HgMg2S2Te (space group P3m1) | r2SCAN meta-GGA | m_h* (harmonic average over directions) 0.255 m_0
Ga₃AlMg₂Te₈ (space group C2) | DFT-LDA | m_h* (harmonic average over directions) 0.315 m_0
Al₂GaAsSb₂ (space group Cm) | WC | m_h* (harmonic average over directions) 0.140 m_0
1T-SnSSe, 2D sheet, 2 monolayers | GLLB-SC | m_h* (harmonic average over directions) 0.437 m_0
Fe₄As₃PSe₄ (space group P1) | HSE06 hybrid DFT | m_h* (harmonic average over directions) 0.888 m_0 | mixing enthalpy with respect to P21/c FePSe and P21/c FeAsSe 8.276 meV per atom
LuLiSTe (space group P3m1) | DFT-LDA | m_h* (harmonic average over directions) 0.325 m_0
Nb₂SnBaO₈ (space group C2/m) | DFT (PBEsol) (remark: doubtful) | m_h* (harmonic average over directions) 1.747 m_0
Zn₂Cd₃SeTe₄ (space group R3m) | rev-vdW-DF2 | m_h* (harmonic average over directions) 0.142 m_0